Q: What does HISS+SOC give for Zr2AuAl2(100) surface in P4/mbm (19.7 Å film)?
A: The computed E_gap is 0.00 eV.

Task: estimate the HISS result for Nb2Mo2Co3 in P3m1.
Answer: volume 13.5 A^3/atom

Q: What does HSE06 give for YMnGe(100) surface in P4/nmm (11.8 Å film) (remark: doubtful: it includes the strain energy of another functional's geometry)?
A: The surface energy σ is 1.58 J m-2.

Q: What does r²SCAN give for As_{Te} (site 3 of 4) in Cd3SeTe2 in Cm (1 in 12)?
A: The energy of substitution is 1.65 eV.

Q: What does PBEsol give for Ru_{Mn} in MnAl12 in Im-3 (1 in 4)?
A: The D(E) averaged from about 0.4 eV below to about 0.4 eV above EF is 0.295 states/eV per atom.

Q: What does LDA give for Ti_{Mo}^{×} in Ti4NbMo3C4 in R3m (24-atom cell, from the pure elements) (remark: doubtful: it includes the strain energy of another functional's geometry)?
A: The defect formation energy is -0.97 eV.

Q: What does PBEsol give for C_{i}^{×} in SrRhNiGa2 in I-4m2 (25-atom cell, from the pure elements)?
A: The defect formation energy is 2.10 eV.

Q: What does rev-vdW-DF2 give for Mg6Ga2N in Fm-3m?
A: The D(E) averaged from about 0.2 eV below to about 0.2 eV above EF is 0.421 states/eV per atom.

Q: What does r²SCAN give for Ag2Zn2TeO6 in C2/m?
A: The volume is 13.9 A^3/atom.

Task: estimate the PET-OMat-S (machine-learned potential) result for a neutral Co vacancy in CoAgCu4 in P4mm (54-atom cell, from the pure elements).
Answer: defect formation energy 0.79 eV

Task: estimate the PET-OMat-S (machine-learned potential) result for Mg5Rh4Ga2 in P-1.
Answer: lowest zone-center optical phonon frequency (negative if imaginary) 28.37 cm-1

Task: estimate the PBEsol+DMFT result for Fe4PdNi5 in Pmmm.
Answer: highest long-lived on-site d-electron moment in the paramagnetic (PM) phase 2.335 Bohr magnetons and max. instantaneous d moment 2.638 Bohr magnetons

Q: What does r²SCAN give for Co2AlSi(110) surface in Fm-3m (5.9 Å film)?
A: The D(E) averaged from about 0.2 eV below to about 0.2 eV above EF is 0.475 states/eV per atom, the near-EF spin polarization is 4.93 % and the highest spin moment of any atom is 0.818 Bohr magnetons.

Q: What does r²SCAN give for As substituting for N in La4NS3Cl3 in P63mc (1 in 4)?
A: The a-axis lattice constant is 9.590 Å, the cell parameter along the c axis is 7.107 Å, the average distance from the dopant site to its 4 nearest neighbors is 2.699 Å and the relative change in volume per atom is 3.980 %.

Q: What does r²SCAN give for LaNiAu2 in Cmcm?
A: The computed E_gap is 0.00 eV.

Q: What does HSE06 give for the (110) surface of Hf2NiAg3 in P4mm (4.8 Å film)?
A: The D(E) averaged from about 0.2 eV below to about 0.2 eV above EF is 0.534 states/eV per atom, the near-EF spin polarization is 0.88 % and the highest spin moment of any atom is 0.043 Bohr magnetons.

Q: What does PBEsol give for Hf2RuGe2 in P4/mbm?
A: The computed E_gap is 0.00 eV.

Task: estimate the LDA result for an atomically thin sheet of Hf2SnSe6 in P-31m (3 layers).
Answer: E_vac − E_CBM 5.95 eV

Task: estimate the PBEsol result for Ta5NbW6 in Immm.
Answer: D(E) averaged from about 0.4 eV below to about 0.4 eV above EF 0.743 states/eV per atom

Q: What does PBEsol give for Ti_{Sc} in Sc2CdSe4 in I41/amd (1 in 8)?
A: The a-axis lattice constant is 7.877 Å, the cell parameter along the c axis is 11.11 Å, the average distance from the dopant site to its 6 nearest neighbors is 2.597 Å and the relative change in volume per atom is -1.109 %.

Task: estimate the SevenNet-0 (machine-learned potential) result for Sc2NiAl in P4/mmm.
Answer: shear modulus (VRH average) 22.56 GPa, Hill Young's modulus EH 61.21 GPa, single-crystal elastic constant C11 102.8 GPa, single-crystal elastic constant C12 70.54 GPa, single-crystal elastic constant C13 62.10 GPa and single-crystal elastic constant C33 70.48 GPa

Task: estimate the r2SCAN+rVV10 result for the (110) surface of Co2ZnSi in P4/mmm (15.2 Å film).
Answer: work function φ 4.98 eV

Q: What does HSE06 give for the (110) surface of BaSr3S4 in P4/mmm (12.2 Å film)?
A: The computed lowest direct band-gap energy E_dir is 3.298 eV.

Q: What does HSE06 give for Nb_{Te} in Fr4TeO5 in I4 (1 in 4)?
A: The net μ_spin per cell is 1 Bohr magnetons.